Calculated properties

compound	method	remark	log10(k′/s⁻¹), with k′ the pseudo-first-order rate constant at 100 Pa co-reactant and 200 °C
gas-phase reaction SrCp2 + NH3 → SrCp(NH2) + CpH	transition-state theory on ωB97M-V	not checked against measurements; the saddle lies below the separated products; the barrier from the reactants' complex may be much higher	-7.9